{"formula": "monoclinic CoTi₂S₄(001)", "sg": "No. 12", "case": "thickness t = 5.1 Å", "xc": "LDA", "electron work function [eV]": 5.1}
{"formula": "trigonal Cd₂Hg₃ZnS₆", "sg": "No. 156", "case": "neutral antisite Cd on the Zn sublattice (Cd_Zn), 48-atom supercell, referenced to the pure elements", "xc": "HSE06", "remark": "doubtful: it includes the strain energy of another functional's geometry", "formation enthalpy [eV]": 0.1}
{"formula": "rhombohedral Cu₂MoCl₆", "sg": "No. 148", "case": "2D sheet, 2 ML", "xc": "MS-B86bl", "magnetization M [Bohr magnetons per atom]": 0.2}
{"formula": "hexagonal V₂W", "sg": "No. 194", "case": "neutral vacant vanadium site (Va_V) (site 2 of 2), V-rich case, periodic cell with 36 atoms", "xc": "HSE06", "remark": "doubtful: it includes the strain energy of another functional's geometry", "formation enthalpy [eV]": 3.2}
{"formula": "monoclinic Au₄Sn₂Bi₃(001)", "sg": "No. 12", "case": "thickness t = 8.1 Å", "xc": "r2SCAN", "average nearest-neighbor distance ⟨dNN⟩ [angstrom]": 2.808, "separation of the film's two opposite outermost atomic planes [angstrom]": 6.724, "minimum distance between any two atoms [angstrom]": 2.771}
{"formula": "VIr8", "sg": "I4/mmm", "case": "neutral Ir vacancy (next to 10 Ir and 2 V), 27-atom cell", "xc": "r²SCAN+SOC", "DOS within ~0.4 eV of EF [states/eV per atom]": 0.917}
{"formula": "hexagonal Zr₂PtGa₃", "sg": "No. 194", "case": "neutral antisite Ga on the Pt sublattice (Ga_Pt), simulation box of 36 atoms", "xc": "r2SCAN", "average outward displacement of the defect's nearest neighbors [angstrom]": 0.066, "max. displacement of host atoms [angstrom]": 0.067}
{"formula": "monoclinic CaMnCl₄", "sg": "No. 10", "xc": "r2SCAN", "remark": "doubtful", "harmonic average of the effective mass of holes over crystal directions [m_e]": 1.914}
{"formula": "AgBS2", "sg": "I-42d", "xc": "PBEsol", "atomic volume [Å3/atom]": 16}
{"formula": "monoclinic ZrMoSe₄", "sg": "No. 8", "case": "2D sheet, layer number N = 1", "xc": "rVV10", "calculated Eg [eV]": 0.3}
{"formula": "tetragonal HfRh₄NiZn₂", "sg": "No. 123", "xc": "PBEsol+DMFT", "maximum dynamically screened moment of a d shell in the paramagnetic state [μB]": 0.587, "maximum instantaneous local moment of a d shell [μB]": 1.153}
{"formula": "tetragonal BaAu₂BiSb(100)", "sg": "No. 129", "case": "thickness t = 7.4 Å", "xc": "HSE06", "remark": "doubtful: it includes the strain energy of another functional's geometry", "surface energy σ [J/m2]": 0.5}